Task: estimate the r²SCAN result for TaMo3Ga2C2 (No. 156).
Answer: V/N 13.5 Å3/atom